{"compound": "Ga3Al5N8", "space_group": "#156", "system": "C_N center (site 6 of 8), 4.17% C-doped", "method": "DFT (PBEsol)", "net μ_spin per cell [μ_B]": 1, "largest atomic spin magnetic moment [μ_B]": 0.265}
{"compound": "ScAlN2", "space_group": "#31", "system": "neutral V_Sc center, cell size N_atoms = 32", "method": "DFT (PBEsol)", "net μ_spin per cell [μ_B]": 2.953, "largest atomic spin magnetic moment [μ_B]": 0.480}
{"compound": "MgMn2O4", "space_group": "I41/a", "system": "N substituting for O, 12.5% N", "method": "vdW-DF", "remark": "not the ground state", "net μ_spin per cell [μ_B]": 13.04}
{"compound": "Mg6ZnO7", "space_group": "#12", "system": "Sb_Mg center (site 3 of 3), 1/18 substitution", "method": "r2SCAN meta-GGA", "net μ_spin per cell [μ_B]": 0.999, "largest atomic spin magnetic moment [μ_B]": 0.207}
{"compound": "ScInN2", "space_group": "R-3m", "system": "Pb substituting for In, under -2% of biaxial strain in the (0001) plane ({111} on the underlying cubic axes), 1 in 7", "method": "WC", "remark": "doubtful", "net μ_spin per cell [μ_B]": 0.000, "largest atomic spin magnetic moment [μ_B]": 0.000}
{"compound": "AlBN2", "system": "Si_B center in a sheet, 1/8 substitution", "method": "DFT-LDA", "net μ_spin per cell [μ_B]": 1, "largest atomic spin magnetic moment [μ_B]": 0.117}
{"compound": "WMoS3Se", "space_group": "#156", "system": "Sb_Mo center, 1/4 substitution", "method": "DFT (PBE)", "remark": "doubtful", "net μ_spin per cell [μ_B]": 0.999}
{"compound": "Ga3Al2P4As", "space_group": "#44", "system": "neutral V_Ga center (next to 1 As and 3 P), cell size N_atoms = 30", "method": "optB88-vdW", "remark": "doubtful: the moment doesn't fit the electron count, so bands are partly filled on this k-mesh", "net μ_spin per cell [μ_B]": 1.11, "largest atomic spin magnetic moment [μ_B]": 0.334}
{"compound": "W2S3Te", "space_group": "#164", "system": "In_W center (next to 6 S), 8.33% In-doped", "method": "PBE+D3(BJ)", "remark": "doubtful", "net μ_spin per cell [μ_B]": 0.202, "largest atomic spin magnetic moment [μ_B]": 0.064}
{"compound": "beta-trisilicon tetranitride", "system": "C_N center (site 2 of 2), 12.5% C-doped", "method": "r2SCAN meta-GGA", "net μ_spin per cell [μ_B]": 1, "largest atomic spin magnetic moment [μ_B]": 0.383}
{"compound": "Ge2CO2", "space_group": "#119", "system": "neutral V_Ge center, cell size N_atoms = 25", "method": "PBE+D3", "net μ_spin per cell [μ_B]": 2, "largest atomic spin magnetic moment [μ_B]": 0.421}
{"compound": "BaGa4Se7 (BGSe)", "space_group": "#7", "system": "Sb_Se center (site 7 of 7), 1/14 substitution", "method": "DFT (PBEsol)", "remark": "doubtful", "net μ_spin per cell [μ_B]": 0.333, "largest atomic spin magnetic moment [μ_B]": 0.063}
{"compound": "Zn2PI", "space_group": "#160", "system": "Ge_P center, 1/7 substitution", "method": "SCAN", "remark": "doubtful: the moment doesn't fit the electron count, so bands are partly filled on this k-mesh", "net μ_spin per cell [μ_B]": 0.556, "largest atomic spin magnetic moment [μ_B]": 0.096}
{"compound": "AlB2N3", "space_group": "#8", "system": "neutral V_N center (next to 2 B), cell size N_atoms = 30", "method": "DFT (PBE)", "net μ_spin per cell [μ_B]": 1, "largest atomic spin magnetic moment [μ_B]": 0.067}
{"compound": "SnGe3Si2N8", "space_group": "#6", "system": "neutral V_N center (site 4 of 8), cell size N_atoms = 28", "method": "r2SCAN+D3(BJ)-ATM", "remark": "doubtful", "net μ_spin per cell [μ_B]": 0.500, "largest atomic spin magnetic moment [μ_B]": 0.032}
{"compound": "In4Se3S", "space_group": "P3m1", "system": "neutral In-on-S antisite, 32-atom cell", "method": "PBE+D3(BJ)", "remark": "doubtful", "net μ_spin per cell [μ_B]": 0.056, "largest atomic spin magnetic moment [μ_B]": 0.008}
{"compound": "MgZnO2", "space_group": "#156", "system": "Fe_Zn center, 1/9 substitution", "method": "DFT (PBEsol)", "remark": "doubtful: the moment doesn't fit the electron count, so bands are partly filled on this k-mesh", "net μ_spin per cell [μ_B]": 4.175, "largest atomic spin magnetic moment [μ_B]": 3.563}
{"compound": "SnMoS4", "space_group": "P-6m2", "system": "In substituting for Sn, 25% In", "method": "DFT-LDA", "remark": "doubtful", "net μ_spin per cell [μ_B]": 0.000, "largest atomic spin magnetic moment [μ_B]": 0.000}
{"compound": "HgBrI", "space_group": "#115", "system": "Te_Br center, 12.5% Te-doped", "method": "DFT-LDA", "remark": "doubtful: the moment doesn't fit the electron count, so bands are partly filled on this k-mesh", "net μ_spin per cell [μ_B]": 0.622, "largest atomic spin magnetic moment [μ_B]": 0.181}
{"compound": "GaAlO3", "space_group": "#155", "system": "Pb_Al center, 1/8 substitution", "method": "PBE+D3(BJ)", "net μ_spin per cell [μ_B]": 0.926, "largest atomic spin magnetic moment [μ_B]": 0.213}
{"compound": "Sr2ScVO6", "space_group": "I4/m", "system": "neutral Sc-on-Sr antisite, 30-atom cell", "method": "r2SCAN meta-GGA", "net μ_spin per cell [μ_B]": 1, "largest atomic spin magnetic moment [μ_B]": 0.561}
{"compound": "GaBP2", "space_group": "#160", "system": "neutral Ga_P center (next to 3 B and 1 Ga), biaxial ε∥ = +1.6% in (0001) ({111} in cubic indices), 28 atoms/cell", "method": "DFT (PBE)", "remark": "doubtful: the moment doesn't fit the electron count, so bands are partly filled on this k-mesh", "net μ_spin per cell [μ_B]": 0.888, "largest atomic spin magnetic moment [μ_B]": 0.150}
{"compound": "GaAl3As3Bi", "space_group": "#160", "system": "neutral V_Ga center, cell size N_atoms = 32", "method": "optB88-vdW", "remark": "doubtful: the moment doesn't fit the electron count, so bands are partly filled on this k-mesh", "net μ_spin per cell [μ_B]": 0.713, "largest atomic spin magnetic moment [μ_B]": 0.072}
{"compound": "Ga2PAs", "space_group": "#156", "system": "neutral V_As center, cell size N_atoms = 36", "method": "DFT (PBE)", "remark": "doubtful", "net μ_spin per cell [μ_B]": 0.215, "largest atomic spin magnetic moment [μ_B]": 0.030}
{"compound": "Mo4SSeTe6", "space_group": "#6", "system": "Bi_Mo center (site 1 of 4), 1/8 substitution", "method": "rev-vdW-DF2", "remark": "doubtful", "net μ_spin per cell [μ_B]": 0.105, "largest atomic spin magnetic moment [μ_B]": 0.040}
{"compound": "Hf3ZrO8", "space_group": "#25", "system": "N_O center (site 3 of 6), 3.12% N-doped", "method": "DFT (PBE)", "net μ_spin per cell [μ_B]": 1, "largest atomic spin magnetic moment [μ_B]": 0.705}
{"compound": "β-MgCl2", "space_group": "P-3m1", "system": "S substituting for Cl, under +1% of biaxial strain in the (0001) plane, 1 in 36", "method": "r2SCAN+D3(BJ)", "net μ_spin per cell [μ_B]": 1, "largest atomic spin magnetic moment [μ_B]": 0.576}
{"compound": "CsO3Cl", "space_group": "#11", "system": "Se_Cl center, 12.5% Se-doped", "method": "DFT (PBEsol)", "net μ_spin per cell [μ_B]": 1, "largest atomic spin magnetic moment [μ_B]": 0.200}
{"compound": "Al4TeSeS2", "space_group": "#156", "system": "Cl_S center (site 1 of 2), 1/8 substitution", "method": "PBE+D3(BJ)", "remark": "doubtful", "net μ_spin per cell [μ_B]": 0.126, "largest atomic spin magnetic moment [μ_B]": 0.006}
{"compound": "TeSO6", "space_group": "#148", "system": "neutral V_Te center, cell size N_atoms = 32", "method": "DFT (PBEsol)", "net μ_spin per cell [μ_B]": 6.001, "largest atomic spin magnetic moment [μ_B]": 0.529}
{"compound": "Mn3O4", "space_group": "I41/amd", "system": "Zn substituting for Mn (site 1 of 2), 16.7% Zn", "method": "r2SCAN meta-GGA", "remark": "not the ground state", "net μ_spin per cell [μ_B]": 21, "largest atomic spin magnetic moment [μ_B]": 4.416}
{"compound": "Rb2ZnNiCl6", "space_group": "P-3", "system": "neutral Cl vacancy, 30-atom cell", "method": "r2SCAN meta-GGA", "net μ_spin per cell [μ_B]": 5, "largest atomic spin magnetic moment [μ_B]": 1.539}